compound; case; functional; remark; result
c-silicon; substitutional tellurium atom adjacent to a substitutional bismuth atom, net magnetization 0 μB (q = +1), 1 μB (q = 0); HSE06; "it has rearranged away from the named sites; depends on the cell's size"; "mass-weighted displacement ΔQ between charge states +1 and 0 0.77 amu^½ Å; largest atomic displacement between the +1 and 0 charge states 0.05 Å"
a-InGaZnO (In:Ga:Zn = 2:3:1); "In atom (bonded to 4 O; to 5 O without the defect; 2.30 Å from the defect) at an O vacancy (charge +2; the missing O was bonded to 1 In, 1 Ga and 1 Zn; nearest metals Zn at 1.7 Å, Ga at 1.9 Å, In at 2.3 Å, Ga at 3.5 Å and Ga at 3.8 Å)"; HSE06 on r²SCAN geometries; "such values missed their lab check, which had only other elements; a learned potential made the glass"; ¹¹⁵In NQCC (C_Q) 491 MHz